{"formula": "MgHgZn2Te3Se", "sg": "P1", "xc": "hybrid DFT (HSE06)", "B0 [GPa]": 45}
{"formula": "Li4AgCu", "sg": "Amm2", "xc": "PET-MAD-S 1.6 (machine-learned potential)", "B0 [GPa]": 33}
{"formula": "Ag2RhCl6", "sg": "R-3", "xc": "rVV10", "B0 [GPa]": 28}
{"formula": "Sn2SeSO10", "sg": "C2", "xc": "DFT (r2SCAN)", "B0 [GPa]": 63}
{"formula": "La4In2O", "sg": "I4/mmm", "xc": "SevenNet-0 (machine-learned potential)", "B0 [GPa]": 53}
{"formula": "VCr2Mn3", "sg": "P4/mmm", "xc": "DFT (PBEsol)", "B0 [GPa]": 285}
{"formula": "Ti3TaCu2", "sg": "P4/mmm", "xc": "PET-OMat-S (machine-learned potential)", "B0 [GPa]": 132}
{"formula": "Si2Se", "sg": "P21/m", "xc": "r2SCAN+rVV10", "B0 [GPa]": 40}
{"formula": "LaPtNi3Pd", "sg": "Imma", "xc": "DFT (r2SCAN)", "B0 [GPa]": 159}
{"formula": "InGa4PAs4", "sg": "Imm2", "xc": "DFT (PBEsol)", "B0 [GPa]": 69}
{"formula": "CrAu8", "sg": "I4/mmm", "xc": "DFT (PBEsol)", "B0 [GPa]": 168}
{"formula": "Pd4Te", "sg": "P-421c", "xc": "MACE-MPA-0 (machine-learned potential)", "B0 [GPa]": 128}
{"formula": "Sr4AsPClBr", "sg": "P2/m", "xc": "DFT (PBEsol)", "B0 [GPa]": 32}
{"formula": "fluorite-type PtSn2", "xc": "PET-MAD-S 1.6 (machine-learned potential)", "B0 [GPa]": 78}
{"formula": "BaCaAg2Zn2", "sg": "P-3m1", "xc": "DFT (PBEsol)", "B0 [GPa]": 42}
{"formula": "chalcopyrite CuBSe2", "sg": "I-42d", "xc": "MACE-MPA-0 (machine-learned potential)", "B0 [GPa]": 89}